Calculations on PdRu2O5 [Pmn2_1, No. 31] with r²SCAN yield a calculated Eg of 0.0 eV.